Computed values

[rev-vdW-DF2] Mo(111) with adsorbed MoCl: shortest molybdenum-molybdenum bond from adsorbate to surface = 2.46 angstrom, shortest Cl-Mo distance (adsorbate Cl, surface Mo) = 2.50 angstrom, Mo–Cl bond distance in the adsorbate = 2.46 angstrom